Calculated properties

| Compound | Space group | Case | Method | Remark | Result |
|---|---|---|---|---|---|
| AlSc | Pm-3m | palladium diffusion by exchange with a vacancy, occupying the Al lattice site, associated with a missing Al atom | DFT-r2SCAN | - | Bader atomic charge of palladium in the transition-state configuration -1.98 e; magnetic moment of Pd at the transition state 0 μB; relaxation volume at the saddle point 7.5 Å3; shortest Pd–Sc separation in the transition-state geometry 2.74 Å; shortest Pd–Al separation in the transition-state geometry 3.02 Å |
| single interstitial Pd atom in a-HfO2 | - | q = 0 e, averaged over the simulation cells | DFT-r2SCAN | a learned potential made the glass | Bader atomic charge of Pd at the migration starting point 0.04 e; net spin moment at the start of migration 0.0 μB; nearest-neighbour distance of Pd in the initial state of migration 2.08 Å; initial-state strain energy of the glass matrix for migration 0.66 eV |
| NbSi2 | P6222 | Pd migration by the vacancy mechanism, on Si's site, paired with a vacancy of Si | DFT-r2SCAN | - | Bader charge of Pd in the lowest-energy configuration -0.70 e; μ(Pd) in the lowest-energy state 0 μB; ground-state relaxation volume 1.6 Å3; closest Pd-Si contact in the lowest-energy structure 2.55 Å; closest Pd-Nb contact in the lowest-energy structure 2.60 Å |
| TaC | Fm-3m | Pd(i) migration | DFT-r2SCAN | - | Bader atomic charge of palladium in the transition-state configuration -0.32 e; magnetic moment of Pd at the transition state 0 μB; relaxation volume at the saddle point 25.4 Å3; shortest Pd–C separation in the transition-state geometry 1.95 Å; shortest Pd–Ta separation in the transition-state geometry 2.25 Å |